Calculations on monoclinic Al3InN4 (aluminum indium nitride) [Cm] (+1.5% uniaxial strain along [010], other dimensions held) with PET-OMat-S (machine-learned potential) yield a strain energy of 2.602 meV atom⁻¹ and an axial stress under uniaxial loading (tensile positive) of 4.565 GPa.

With PBE, we obtain for α-quartz SiO2 [P3221] (+0.8% biaxial strain in the (0001) plane) a strain energy of 0.166 meV atom⁻¹ and a half-trace of the in-plane stress tensor (compression negative) of 0.635 GPa.